DFT results

When the gas-phase dissociative electron attachment e⁻ + SeHCl → SeH + Cl⁻ is calculated with PBE0-D3(BJ)//ωB97X-D3(BJ) (remark: not checked against measurements), the thermochemical threshold at 0 K is -0.97 eV.

When an F atom (bonded to O of the surface; accepting an H bond from O) of reacted F2 (split into FHO (with OH from the slab, with no bond to the surface) and F (on Si)) on α-quartz SiO2(0001) with 9.7 geminal silanols per nm² (coverage 0.70 per nm²) is calculated with HSE06 ΔSCF on r2SCAN+rVV10 geometries (remark: not checked against measurements; other products may be lower; less sure, as electrons probably drifted into a level that the hole pulls down), the F 1s CLS vs. F-bonded F in gas-phase F2 is -3.61 eV.

When O vacancy in amorphous Ga–Zn–O with a cation ratio Ga:Zn of 2:1 (realization no. 6 of the 168-atom cell, electron chemical potential at the CBM, atomic reference ½O2) is calculated with HISS (remark: a learned potential made the glass; not checked against measurements; corrected for the glass's own relaxation), the formation energy E^f[X^q] of the lowest-energy site, q = 0 is 2.94 eV.

We ran ωB97M-V//ωB97X-D3(BJ) on the gas-phase ion-pair formation e⁻ + AcOnBu → CH3CH2CH2CH2O⁻ + CH3CO⁺ + e⁻ (parent molecule: butyl acetate) (remark: not checked against measurements) and found that its thermochemical threshold at 0 K is 9.45 eV.